Q: What does GGA-PBEsol give for the band of the umbrella of CH3 bonded to Si (mixed with the rock of CH3 bonded to N; 2 modes per cell) at the reacting site before the step O-H* + O-SiMe2(NMe2)* → (O)2SiMe2* + HNMe2 (earlier: SiMe2(NMe2)2 binds at O-H and loses NMe2 as HNMe2) on a-SiO$_2$ with 4.1 surface OH sites per nm² (1.5 nm² cell) (remark: such values missed their lab check in r2SCAN+rVV10; one small patch, and a learned potential made the glass)?
A: The ω$_{harm}$ (intensity-weighted mean) is 1225 1/cm.